DFT results

According to B2GP-PLYP-D3(BJ)//ωB97X-D3(BJ), the gas-phase ion-pair formation e⁻ + InBr3(py) → InBr2(py)⁺ + Br⁻ + e⁻ (py: pyridine) (remark: not checked against measurements) has a reaction threshold energy from thermochemistry at 0 K of 6.55 eV.
At the r2SCAN-D4//ωB97X-D3(BJ) level, the gas-phase DEA channel GaCl(OH2) + e⁻ → Ga(OH2)⁻ (as loosely bound fragments) + Cl (remark: not checked against measurements) shows a reaction threshold energy from thermochemistry at 0 K of 4.30 eV.
At the B2GP-PLYP-D3(BJ)//ωB97X-D3(BJ) level, the gas-phase dissociative ionization e⁻ + F2 → F⁺ + F + 2 e⁻ (parent molecule: fluorine) (remark: this method's mean absolute error is over its lab check's limit) shows a reaction threshold energy from thermochemistry at 0 K of 18.70 eV.
According to ωB97M-V//ωB97X-D3(BJ), the gas-phase dissociative ionization e⁻ + GaMe2(NEt2) → GaMe(NEt2)⁺ + CH3 + 2 e⁻ (remark: not checked against measurements) has a reaction threshold energy from thermochemistry at 0 K of 8.94 eV.
At the CCSD(T)//ωB97X-D3(BJ) level, F⁻ production by DEA to gas-phase MoF5Cl with MoF4Cl as the neutral fragment (remark: not checked against measurements; some of this molecule's thresholds have a large triples correction) shows a reaction threshold energy from thermochemistry at 0 K of 0.05 eV.
At the PBE0-D3(BJ)//ωB97X-D3(BJ) level, the gas-phase ion-pair formation e⁻ + AlBr3(py) → AlBr3⁻ + pyridine⁺ + e⁻ (py: pyridine) (remark: not checked against measurements) shows a reaction threshold energy from thermochemistry at 0 K of 9.05 eV.
According to PBE0-D3(BJ)//ωB97X-D3(BJ), the gas-phase DI channel e⁻ + SiBrI2 → 2e⁻ + SiBrI⁺ + I (remark: not checked against measurements) has a reaction threshold energy from thermochemistry at 0 K of 10.54 eV.
According to PBE0-D3(BJ)//ωB97X-D3(BJ), Cl⁻ formation from gaseous SiCl2(OH2) by electron-induced ion-pair dissociation, leaving SiCl(OH2)⁺ (remark: not checked against measurements) has a reaction threshold energy from thermochemistry at 0 K of 7.24 eV.
According to CCSD(T)//ωB97X-D3(BJ), H⁻ formation from gaseous HfHCl2 by electron-induced ion-pair dissociation, leaving HfCl2⁺ (remark: not checked against measurements) has a reaction threshold energy from thermochemistry at 0 K of 9.86 eV.
According to ωB97M-V//ωB97X-D3(BJ), the gas-phase dissociative electron attachment e⁻ + HfCl3(NC4H8) → HfCl3 + NC4H8⁻ (ligand: pyrrolidino) (remark: not checked against measurements) has a reaction threshold energy from thermochemistry at 0 K of 3.69 eV.
According to PBE0-D3(BJ)//ωB97X-D3(BJ), O⁻ formation from gas-phase SeO by electron attachment with loss of atomic Se (remark: not checked against measurements) has a reaction threshold energy from thermochemistry at 0 K of 3.02 eV.
At the PBE0-D3(BJ)//ωB97X-D3(BJ) level, electron-impact ion-pair formation from gas-phase PO2(OH) yielding PO2⁺ and OH⁻ (remark: not checked against measurements) shows a reaction threshold energy from thermochemistry at 0 K of 13.77 eV.